Q: What does r²SCAN+SOC give for TaWSi4 (#65)?
A: The electronic density of states near the Fermi level (within about 0.2 eV) is 0.217 states/eV per atom.

Q: What does r²SCAN+rVV10 give for a sheet of MoReS4 (#6) (N = 2 layers) (remark: doubtful: the k-mesh, or the interpolation on it, may be too coarse)?
A: The electronic density of states near the Fermi level (within about 0.2 eV) is 0.464 states/eV per atom.

Q: What does LDA give for CuIn2 (#12)?
A: The electronic density of states near the Fermi level (within about 0.2 eV) is 0.355 states/eV per atom and the average Fermi velocity is 10.80 10⁵ m/s.

Task: estimate the vdW-DF-C09 result for a (110) film of NiAl (nickel monoaluminide) (with a thickness of about 14 Å).
Answer: electronic density of states near the Fermi level (within about 0.2 eV) 0.492 states/eV per atom

Q: What does PBE give for the (001) surface of W3Ge2Si4 (C2/m) (4.5 Å film)?
A: The electronic density of states near the Fermi level (within about 0.2 eV) is 0.485 states/eV per atom.

Q: What does PBEsol give for CaZrCo4Si4 (#12)?
A: The electronic density of states near the Fermi level (within about 0.2 eV) is 0.539 states/eV per atom.

Q: What does vdW-DF-cx give for the (11-20) surface of AlB2-type magnesium diboride (#191) (9.1 Å thick layer)?
A: The electronic density of states near the Fermi level (within about 0.2 eV) is 0.261 states/eV per atom.

Task: estimate the r²SCAN result for a (111) film of PtNi3 (thickness ~8 Å, Fe replacing the outermost Pt atoms).
Answer: electronic density of states near the Fermi level (within about 0.2 eV) 0.758 states/eV per atom, spin polarization near the Fermi level -59.29 % and maximum local spin moment 3.339 μB